Simulation summary

[r2SCAN meta-GGA] 4H-SiC, H–vacancy defect pair (H_i–Va_Si), 4H polytype, charge state -2, C1 symmetry, close to Cs: bond length H-C (at the defect) = 1.100 Å, net spin moment = 1 μB